{"compound": "MoLi3O3F3", "space_group": "R3, No. 146", "method": "r²SCAN", "shear modulus [GPa]": 38, "Young's modulus [GPa]": 95}